Simulation summary

W4N3 [I4/mmm, No. 139] by LDA (remark: doubtful: it includes the strain energy of another functional's geometry) -> ΔH_f -0.46 eV per atom
ordered Mg0.2Zn0.8O [P63mc, No. 186] by GGA-PBE (remark: doubtful: it includes the strain energy of another functional's geometry) -> ΔH_f -1.63 eV per atom
Ge5SiN8 [I-4] by GGA-PBE (remark: doubtful) -> ΔH_f -0.09 eV per atom
Ga2BiBr [P-6m2, No. 187] by LDA (remark: doubtful: it includes the strain energy of another functional's geometry) -> ΔH_f -0.16 eV per atom
PtPdTe4 [P21/c, No. 14] by LDA -> ΔH_f -0.25 eV per atom
ZrSn2PtSe8 [C2/m, No. 12] by r²SCAN -> ΔH_f -0.66 eV per atom
SrBaRhO4 [I4mm, No. 107] by MACE-MPA-0 (machine-learned potential) -> ΔH_f -2.05 eV per atom
PbZnTiO4 [I4mm, No. 107] by MACE-MPA-0 (machine-learned potential) (remark: doubtful: it includes the strain energy of another functional's geometry) -> ΔH_f -1.74 eV per atom
scandium thiophosphate [I-4, No. 82] by r²SCAN (remark: doubtful: it relaxed to a cell whose proportions differ from the given one's by over 8%) -> ΔH_f -0.96 eV per atom
Zr2PtNiSi2 [P21/m, No. 11] by MACE-MPA-0 (machine-learned potential) -> ΔH_f -1.04 eV per atom
CaMg2Bi2 [P-3m1, No. 164] by PET-OMat-S (machine-learned potential) -> ΔH_f -0.51 eV per atom
Cs4Si3S3 [Fmm2, No. 42] by r²SCAN -> ΔH_f -0.63 eV per atom
samarium monotelluride [Fm-3m, No. 225] by PET-OMat-S (machine-learned potential) -> ΔH_f -1.40 eV per atom
Rb2Ca2Cl5Br [Cmmm, No. 65] by rev-vdW-DF2 -> ΔH_f -2.42 eV per atom
SrCaSn2O6 [Pmma, No. 51], Pmma order with 67% unlike pairs by r²SCAN+D3(BJ) (remark: doubtful: it includes the strain energy of another functional's geometry) -> ΔH_f -2.59 eV per atom
Cd4Mn2S3Se3 [P3m1, No. 156] by GGA-PBE (remark: doubtful: it includes the strain energy of another functional's geometry) -> ΔH_f -0.66 eV per atom
YAu2Si2 [I4/mmm, No. 139] by vdW-DF2 (remark: doubtful: it includes the strain energy of another functional's geometry) -> ΔH_f -0.21 eV per atom
GeTi2O6 [C2, No. 5] by GGA-PBEsol -> ΔH_f -2.53 eV per atom
lithium magnesium borate [C2/c, No. 15] by MACE-MPA-0 (machine-learned potential) -> ΔH_f -2.56 eV per atom
ZrNi4Sn [F-43m, No. 216] by rev-vdW-DF2 (remark: doubtful: it includes the strain energy of another functional's geometry) -> ΔH_f -0.40 eV per atom
TiMoSe4 [P-6m2] by LDA (remark: doubtful: it includes the strain energy of another functional's geometry) -> ΔH_f -0.86 eV per atom
KYTi2O6 [Amm2, No. 38] by GGA-PBEsol -> ΔH_f -3.12 eV per atom
CdSnO2 [P21/m, No. 11] by r²SCAN+D3(BJ) -> ΔH_f -1.27 eV per atom
Ag2TaNbO6 [P4/mmm, No. 123] by r²SCAN (remark: doubtful: it includes the strain energy of another functional's geometry) -> ΔH_f -2.16 eV per atom